First-principles data

rev-vdW-DF2 run on CuNCO (space group P21/m) finished: onset of strong absorption (10 per μm) = 2.567 eV, reflectance at 589 nm = 23.27 %, refractive index at 589 nm = 2.858, extinction coefficient at 589 nm = 0.126, refractive index at 193 nm = 0.918, extinction coefficient at 193 nm = 1.057